Simulation summary

compound; method; remark; 0 K thermochemical threshold energy [eV]
gas-phase dissociative ionization e⁻ + Ti(SiH3)(NMe2)3 → Ti(SiH3)(NMe2)2⁺ (rearranged) + NMe2 + 2 e⁻; r²SCAN-D4//ωB97X-D3(BJ); "not checked against measurements; a ground state's spin is unsure"; 9.77